DFT results

Pb₆SSeTe₄ [No. 1], neutral interstitial S, 36-atom cell; DFT-PBEsol; largest host-atom relaxation distance 0.982 Å